Calculations on Mg at the [11̄0]-tilt Σ11 (113) symmetric grain boundary in fcc Ir (segregant areal density 1.17 nm^-2) with RPBE (remark: the same calculation in r2SCAN missed its lab check) yield a solute segregation energy from its most stable site in bulk Ir to the most favourable segregation site (negative for exothermic segregation) of -0.24 eV.